Computed values

* ordered Al0.6Ga0.4Sb0.4As0.6 in Cm, #8, +1% biaxial strain in the (001) plane, other dimensions held: PET-OMAD-S (machine-learned potential) E_strained − E_unstrained 2.140 meV per atom, mean in-plane stress σ∥ (positive = tensile) 1.327 GPa
* LiIO3 in P63, #173, +1.6% biaxial strain in the (0001) plane: GGA-PBEsol E_strained − E_unstrained 2.024 meV per atom, mean in-plane stress σ∥ (positive = tensile) 1.889 GPa
* Cu2ZnSnS4 in I-4, #82, -1.5% uniaxial strain along [001]: PET-OMat-S+D3(BJ) (machine-learned potential) E_strained − E_unstrained 0.590 meV per atom, stress along the uniaxial loading direction (positive for tension) -0.631 GPa
* LaOsSi3 in I4mm, #107, -3% biaxial strain in the (001) plane, other dimensions held: PET-OMat-S (machine-learned potential) E_strained − E_unstrained 28.95 meV per atom, mean in-plane stress σ∥ (positive = tensile) -9.012 GPa
* HfZrSnS6 in Cm, +2% biaxial strain in the (001) plane, other dimensions held: PET-MAD-S 1.6+D3(BJ) (machine-learned potential) E_strained − E_unstrained 8.578 meV per atom, mean in-plane stress σ∥ (positive = tensile) 2.955 GPa
* cotunnite HfO2, -1% uniaxial strain along [010]: GGA-PBEsol E_strained − E_unstrained 0.883 meV per atom, stress along the uniaxial loading direction (positive for tension) -2.910 GPa
* Ca3SiO in Imma, +1% biaxial strain in the (001) plane: r²SCAN+D3(BJ) E_strained − E_unstrained 1.931 meV per atom, mean in-plane stress σ∥ (positive = tensile) 1.498 GPa
* ordered ZnS0.2Se0.8 in R3m, #160, -2.4% biaxial strain in the (11-20) plane: MACE-MPA-0+D3(BJ) (machine-learned potential) E_strained − E_unstrained 9.710 meV per atom, mean in-plane stress σ∥ (positive = tensile) -2.932 GPa